DFT results

formula & space group & case & theory & vacuum work function [eV] & measured \\
\hline
Th5Co2 & C2/c & (100) surface, no spin & r²SCAN & 2.74 & - \\
Au & Fm-3m & (331) surface & RPBE & 4.87 & Au (Fm-3m): work function 5.1 eV (approximate value) \\